Calculated properties

compound  space group  system  theory  remark  result
triclinic BaY₂Si₂O₇F₂  P-1  O on the F site, Wyckoff position 2i (0.35, 0.48, 0.07), at the chemical potential limit that most favours the defect  r2SCAN with HSE06 band edges  further charges may be stable  formation energy at the VBM for charge state 0 1.84 eV; formation energy at the VBM for charge state -1 3.77 eV
MgMoTeO6  P21212  Mg on Te's site, in the growth that favours it most  r2SCAN+rVV10 with HSE06 band edges  further charges may be stable  midgap formation energy 3.19 eV
tetragonal MnAl₃  I4/mmm  (001) face, outermost layer 2 Al, subsurface MnAl and, on the other side, outermost layer MnAl, subsurface 2 Al  r2SCAN  -  mean surface energy γ 1.43 J m⁻²; average of the principal surface stresses (mean of both faces, tension positive) 1.9 N/m
hexagonal RbMgCl₃  P6₃/mmc  (10-11) face, outermost layer RbCl₂ (out of RbCl₃), subsurface RbCl, from the bulk band edges  HSE06  -  E_vac − E_CBM 1.01 eV
cubic ZnS₂  Pa-3  (110) face, outermost layer S, subsurface Zn (out of Zn₂S₂) and S, from the bulk band edges  r2SCAN  -  E_vac − E_CBM 3.78 eV
trigonal Pd₃P₂S₈  P-3m1  (0001) face, outermost layer S, subsurface P  r2SCAN+rVV10  -  energy per unit area to cleave the crystal 24.8 meV/Å^2; mean tensile surface stress (τ_11 + τ_22)/2 0.1 N/m
spinel MgSc2Se4  Fd-3m  Mg vacancy, in the growth that favours it most  r2SCAN with HSE06 band edges  -  formation energy at the VBM for charge state +4 1.60 eV; formation energy at the VBM for charge state +3 1.28 eV; formation energy at the VBM for charge state +2 1.07 eV; formation energy at the VBM for charge state +1 2.29 eV; formation energy at the VBM for charge state -2 2.68 eV
β-Si₃N₄  P6₃/m  Mg at the Si position paired with O in an interstitial position  HSE06  Mg_Si–O_i(0) can rearrange into a lower defect; Mg_Si–O_i can rearrange into a lower defect  pair binding energy (Mg_Si⁰ + Oᵢ⁰ ⇌ (Mg_Si–Oᵢ)⁰, positive if bound) 1.40 eV